Simulation summary

Task: estimate the r2SCAN result for cubic In4GeS4 (No. 205).
Answer: nearest neighbours (In–S) 2.49 Å and nearest neighbours (In–Ge) 2.62 Å

Q: What does r²SCAN+rVV10 with HSE06 band edges give for the O_Sb defect in rhombohedral ordered Ga0.8Al0.2Sb (No. 160) (Wyck. 3a, frac. coords. 0 0 0.85, most defect-favoring growth limit)?
A: The formation energy with Fermi level in mid gap is 3.96 eV.